Calculations on the (10-10) surface of wurtzite CdO (P63mc) (9.3 Å film) with LDA yield a mean distance to the nearest neighbour of 2.097 Å, a distance between the film's outermost nuclei of 7.315 Å and a shortest distance between two atoms of 2.056 Å.
With PBEsol, we obtain for CaMg3H8 (Immm) a volume of 11.2 Å³ per atom.
With r2SCAN, we obtain for the F_O defect (4-fold site) in A-type lanthanum(III) oxide (1 in 18) a substitution energy of 0.93 eV.
Calculations on a sheet of PdTa2S3Se3 with PBE yield a density of states within about 0.4 eV of the Fermi level of 0.147 states/eV per atom.
Calculations on the neutral V_In defect (4-fold site) in In3Te4 (Fd-3m) (28-atom cell, In-rich) with PBE (remark: doubtful: it includes the strain energy of another functional's geometry) yield a defect formation energy of -0.24 eV.
With PBE, we obtain for ScAl2N3 (P-3m1) a lattice constant a of 3.505 Å, a lattice constant c of 12.68 Å, a density of 3.469 g/cm³, a mean distance to the nearest neighbour of 2.004 Å and a shortest distance between two atoms of 1.986 Å.
Calculations on CoAl5 (P2/m) with r2SCAN yield a density of states within about 0.2 eV of the Fermi level of 0.352 states/eV per atom.
With PBE0@PBE, we obtain for the (001) surface of HfSnO4 (P21/c) (10.7 Å film) a theoretical smallest direct gap of 4.904 eV.